Computed values

Crystal  Space group  Theory  Formation energy referenced to the F-43m phases of NaSrAs and NaBaAs [meV per atom]
tetragonal As2 Ba1 Na2 Sr1  P-4m2, #115  r²SCAN+SOC  5.995